Bi1 C2 Hf4 Sn1 [P-6m2] was studied in r2SCAN, where its DOS at the Fermi level (SOC included) equals 0.41 per eV per atom.